formula	symmetry	theory	result	lab value
Cu3P2O8	P-1	DFT (r2SCAN)	ρ_calc 4.44 g cm⁻³; energy above the convex hull of competing phases -14 meV atom⁻¹; atomization energy per atom 4.84 eV/atom	-
ThCuRbS3	Pnma	DFT (r2SCAN)	ρ_calc 5.63 g cm⁻³; energy above the convex hull of competing phases 61 meV atom⁻¹; atomization energy per atom 4.88 eV/atom	-
CoSbTe	P21/c	r²SCAN+rVV10	ρ_calc 8.26 g cm⁻³; energy above the convex hull of competing phases -32 meV atom⁻¹; atomization energy per atom 3.63 eV/atom; total DOS at the Fermi energy 0.21 per eV per atom	CoSbTe (marcasite type, Pnnm): density 8.11 g/cm³ (298 K, X-ray density)
PtK2I4Cl2	I4/mmm	r²SCAN+rVV10	ρ_calc 4.67 g cm⁻³; energy above the convex hull of competing phases 49 meV atom⁻¹; atomization energy per atom 2.88 eV/atom	-
RbI	F-43m	DFT (r2SCAN)	ρ_calc 2.47 g cm⁻³; energy above the convex hull of competing phases 137 meV atom⁻¹; atomization energy per atom 2.59 eV/atom	RbI (Fm-3m): cohesive energy 2.67 eV per atom (heats of formation); RbI (cubic, Fm-3m): density 3.55 g/cm³ (298 K)
BiHgBaK	Pbcm	DFT (r2SCAN)	ρ_calc 6.40 g cm⁻³; energy above the convex hull of competing phases 62 meV atom⁻¹; atomization energy per atom 2.11 eV/atom; total DOS at the Fermi energy 0.02 per eV per atom	-
Co5Ca3O10	P1	r²SCAN+U	ρ_calc 4.95 g cm⁻³; energy above the convex hull of competing phases 86 meV atom⁻¹	-
dwornikite (NiSO4·H2O)	-	r²SCAN+U	ρ_calc 3.34 g cm⁻³; energy above the convex hull of competing phases -32 meV atom⁻¹	density 3.357 g/cm³ (monoclinic, 293 K, X-ray density, powder X-ray diffraction)
AlPO4	I-4	DFT (r2SCAN)	ρ_calc 2.19 g cm⁻³; energy above the convex hull of competing phases 7 meV atom⁻¹; atomization energy per atom 5.91 eV/atom	AlPO4 (P3121): density 2.57 g/cm³ (printed as specific gravity)
NbScMn2O6	R3	DFT (r2SCAN)	ρ_calc 4.96 g cm⁻³; atomization energy per atom 6.17 eV/atom	-
paramelaconite (Cu4O3)	-	DFT (r2SCAN)	ρ_calc 6.06 g cm⁻³; energy above the convex hull of competing phases 13 meV atom⁻¹; atomization energy per atom 4.08 eV/atom	density 6.04 g/cm³ (paramelaconite, tetragonal)
Sn2Mn2Ba	I4/mmm	DFT (r2SCAN)	ρ_calc 6.06 g cm⁻³; energy above the convex hull of competing phases -19 meV atom⁻¹; atomization energy per atom 3.44 eV/atom; total DOS at the Fermi energy 0.14 per eV per atom	-
CuAu-ordered GaSb0.5As0.5	P-4m2	r²SCAN+rVV10	ρ_calc 5.49 g cm⁻³; energy above the convex hull of competing phases 35 meV atom⁻¹; atomization energy per atom 3.27 eV/atom	-
SrPbSiO6Se	Cm	DFT (r2SCAN)	ρ_calc 5.44 g cm⁻³; energy above the convex hull of competing phases 28 meV atom⁻¹; atomization energy per atom 5.07 eV/atom	-
Nb2TiO6	P42/mnm	DFT (r2SCAN)	ρ_calc 5.37 g cm⁻³; atomization energy per atom 6.79 eV/atom; total DOS at the Fermi energy 0.316 per eV per atom	-
Na2MgSnS4	P2/m	DFT (r2SCAN)	ρ_calc 3.25 g cm⁻³; energy above the convex hull of competing phases 3 meV atom⁻¹; atomization energy per atom 3.56 eV/atom	-
AlSbSe2S	Pnma	r²SCAN+rVV10	ρ_calc 4.84 g cm⁻³; energy above the convex hull of competing phases 55 meV atom⁻¹; atomization energy per atom 3.68 eV/atom	-
TaHfYO6	P312	DFT-PBE	ρ_calc 7.47 g cm⁻³; atomization energy per atom 7.43 eV/atom	-
Ba2CrO4	P21/m	DFT-PBE	ρ_calc 4.99 g cm⁻³; energy above the convex hull of competing phases 51 meV atom⁻¹; atomization energy per atom 5.38 eV/atom	-
AuOBr	P3m1	r²SCAN+rVV10	ρ_calc 8.14 g cm⁻³; energy above the convex hull of competing phases 136 meV atom⁻¹; atomization energy per atom 2.75 eV/atom	-
Ca2Al2B4O11	P-1	DFT (r2SCAN)	ρ_calc 3.19 g cm⁻³; energy above the convex hull of competing phases 27 meV atom⁻¹; atomization energy per atom 6.55 eV/atom	-
MgO	F-43m	DFT (r2SCAN)	ρ_calc 2.82 g cm⁻³; atomization energy per atom 5.10 eV/atom	MgO (Fm-3m): cohesive energy 242 kcal/mol (heat of vaporization); MgO (magnesia, Fm-3m): density 3.58 g/cm³
β-PbTeO3	-	DFT (r2SCAN)	ρ_calc 7.36 g cm⁻³; energy above the convex hull of competing phases -10 meV atom⁻¹; atomization energy per atom 3.94 eV/atom	PbTeO3 (plumbotellurite, α, orthorhombic): density 7.2 g/cm³
NaTl2TaS4	I-42m	DFT-PBE	ρ_calc 5.51 g cm⁻³; atomization energy per atom 4.02 eV/atom	-